{"formula": "TaAg₃S₃Te", "sg": "R3m, #160", "xc": "GGA-PBEsol", "remark": "doubtful", "electron effective mass m* [mₑ]": 0.62}
{"formula": "CsGeSbI6", "sg": "P312", "case": "at 4 GPa", "xc": "optB88-vdW", "mean atomic volume [Å³ per atom]": 40}
{"formula": "MgIn2SnN4", "sg": "I-42m", "xc": "PET-OMat-S (machine-learned potential)", "modulus of rigidity (Hill average) [GPa]": 59.68, "Young's modulus (Voigt–Reuss–Hill average) [GPa]": 153.3, "C11 [GPa]": 164.7, "C12 [GPa]": 93.65, "C13 [GPa]": 95.90, "C33 [GPa]": 164.4}
{"formula": "BaMgAl3", "sg": "I-4m2", "case": "+1% uniaxial strain along [100]", "xc": "HSE06", "density of electronic states g(E) within roughly 0.2 eV on either side of the Fermi level [states/eV per atom]": 0.291, "energy relative to the unstrained structure [meV per atom]": 0.614, "applied uniaxial stress (σ > 0 for tension) [GPa]": 0.751}
{"formula": "InSnF5", "sg": "Immm", "case": "-1.5% biaxial strain in the (001) plane", "xc": "HSE06", "theoretical Eg^dir [eV]": 3.898}
{"formula": "NbCoSi", "sg": "F-43m", "xc": "LDA", "direction-averaged hole mass mh (harmonic mean) [mₑ]": 0.522, "modulus of rigidity (Hill average) [GPa]": 118.4, "Young's modulus (Voigt–Reuss–Hill average) [GPa]": 301.2, "C11 [GPa]": 381.3, "C12 [GPa]": 140.0}
{"formula": "Al8As7N", "sg": "F-43m", "xc": "PET-OMat-S (machine-learned potential)", "ΔEf [eV/atom]": -0.5}
{"formula": "BeOsGe", "sg": "I4mm", "case": "on the lattice of BeOsSi", "xc": "r²SCAN", "nearest-neighbor distance averaged over all atoms [angstrom]": 2.433, "avg. NN distance at the Ge site (10 neighbors) [angstrom]": 2.487}
{"formula": "BaLi₂Se₂", "sg": "P3̄m1, #164", "xc": "PBEsol+D3(BJ)", "theoretical Eg^dir [eV]": 2.668}
{"formula": "AlNiTi₄", "sg": "I422, #97", "xc": "MACE-MPA-0 (machine-learned potential)", "C11 [GPa]": 131.9, "C12 [GPa]": 138.7, "C13 [GPa]": 108.0, "C33 [GPa]": 187.2, "C44 [GPa]": 3.93}
{"formula": "Pt₄VMnZr₂", "sg": "Cmmm, #65", "xc": "GGA-PBEsol", "remark": "doubtful", "magnetic moment [μB/atom]": 0.3}
{"formula": "Mn2CoIn", "sg": "P4mm", "xc": "r²SCAN", "density of electronic states g(E) within roughly 0.2 eV on either side of the Fermi level [states/eV per atom]": 0.780, "mean Fermi speed [10⁵ m/s]": 2.715, "near-EF spin polarization [%]": -48.98}
{"formula": "GaYSe₂", "sg": "R3̄m, #166", "xc": "PET-OMat-S (machine-learned potential)", "remark": "without LO-TO splitting", "top zone-centre optical mode [cm⁻¹]": 196}
{"formula": "Cu₂NiMn", "sg": "I4̄m2, #119", "xc": "LAK", "density of electronic states g(E) within roughly 0.2 eV on either side of the Fermi level [states/eV per atom]": 0.366, "mean Fermi speed [10⁵ m/s]": 6.364, "near-EF spin polarization [%]": -23.28, "maximum site-projected spin moment [μB]": 3.806}
{"formula": "Zn₂Mg₄Te₃S₃", "sg": "P1, #1", "xc": "LDA", "remark": "doubtful: it includes the strain energy of another functional's geometry", "ΔEf [eV/atom]": -1.0}
{"formula": "Ga₂S₂Te", "sg": "Cc, #9", "case": "-1.5% axial strain in the [100] direction", "xc": "B1WC", "theoretical band gap [eV]": 2.7}
{"formula": "InAl5N4P2", "sg": "R3", "xc": "TM", "electron effective mass m* [mₑ]": 0.26}
{"formula": "Sc2TiGeN", "sg": "P4/mmm", "case": "on the lattice of Sc2TiSnN", "xc": "r²SCAN", "density of electronic states g(E) within roughly 0.2 eV on either side of the Fermi level [states/eV per atom]": 0.575, "near-EF spin polarization [%]": 0.46, "maximum site-projected spin moment [μB]": 0.824}
{"formula": "ordered YSc₀.₅In₀.₅N₂", "sg": "P4/mmm, #123", "xc": "GGA-PBEsol", "remark": "without LO-TO splitting", "top zone-centre optical mode [cm⁻¹]": 491}
{"formula": "SrLa2SnO6", "sg": "R3", "case": "on the lattice of CaLa2SnO6", "xc": "r2SCAN+D3(BJ)", "average electronic part of the relative permittivity": 4.096, "orientationally averaged refractive index in the long-wavelength limit": 2.024, "birefringence (ne − no)": -0.080}
{"formula": "ordered KNa₀.₅Li₀.₅S₀.₅Se₀.₅", "sg": "Pmm2, #25", "case": "(100) plane strained biaxially by +0.5%", "xc": "r²SCAN", "unit-cell parameter a [angstrom]": 4.536, "lattice constant b [angstrom]": 4.575, "lattice constant c [angstrom]": 7.372, "density ρ [g/cm3]": 2.378, "nearest-neighbor distance averaged over all atoms [angstrom]": 2.910, "shortest bond length from K to its first coordination sphere [angstrom]": 3.253}
{"formula": "Hf₃S₄Se₂", "sg": "Cm, #8", "xc": "PBE0", "theoretical Eg^dir [eV]": 2.409}
{"formula": "Cu₂GeS₃", "sg": "Imm2, #44", "case": "+2.4% axial strain in the [001] direction", "xc": "GGA-PBEsol", "remark": "without LO-TO splitting", "top zone-centre optical mode [cm⁻¹]": 385}
{"formula": "HgSr₂P₂", "sg": "I4/mmm, #139", "xc": "BLYP", "softest optical mode frequency at q = 0 (negative if unstable) [cm⁻¹]": 46.36}
{"formula": "D022 Al₃Nb", "sg": "I4/mmm, #139", "case": "-1.5% axial strain in the [100] direction", "xc": "r²SCAN", "lattice constant c [angstrom]": 8.593, "density ρ [g/cm3]": 4.615, "nearest-neighbor distance averaged over all atoms [angstrom]": 2.698, "shortest bond length from Nb to its first coordination sphere [angstrom]": 2.698, "longest Nb bond length in the first coordination shell [angstrom]": 2.888, "average transverse strain [%]": 0.361, "lab value": "unstrained Al3Nb (DO22, I4/mmm): density = 4.5 g/cm³ (approximate); unstrained Al3Nb (I4/mmm): a = 3.841, c = 8.641 Å"}
{"formula": "L10 IrTa", "xc": "HSE12s", "bulk modulus K [GPa]": 310}
{"formula": "ordered Sr₀.₈Ba₀.₂Te", "sg": "I4/mmm, #139", "xc": "PET-OMat-S (machine-learned potential)", "bulk modulus K [GPa]": 31}
{"formula": "ordered RbIn₀.₅Ga₀.₅S₂", "sg": "P2/m, #10", "xc": "r²SCAN", "remark": "without LO-TO splitting", "top zone-centre optical mode [cm⁻¹]": 305}
{"formula": "TlGeSbBr₆", "sg": "P312, #149", "xc": "PET-OMat-S (machine-learned potential)", "C44 [GPa]": 5.12, "Poisson's ratio (Voigt–Reuss–Hill average)": 0.332, "longitudinal sound speed in the polycrystalline material [km/s]": 2.123, "shear sound speed (polycrystalline) [km/s]": 1.064, "Debye temperature from elastic constants [K]": 105.6}
{"formula": "Ti₄C₃N", "sg": "Pm3̄m, #221", "xc": "HSE06", "density of electronic states g(E) within roughly 0.2 eV on either side of the Fermi level [states/eV per atom]": 0.163, "modulus of rigidity (Hill average) [GPa]": 223.9, "Young's modulus (Voigt–Reuss–Hill average) [GPa]": 533.5, "C11 [GPa]": 578.3, "C12 [GPa]": 143.3, "C44 [GPa]": 228.2}
{"formula": "WV₄Zr", "sg": "F4̄3m, #216", "case": "pressure: 9 GPa", "xc": "r²SCAN", "softest optical mode frequency at q = 0 (negative if unstable) [cm⁻¹]": 162.6}
{"formula": "In₅CoLa", "sg": "P4/mmm, #123", "xc": "AM05", "ΔEf [eV/atom]": -0.3}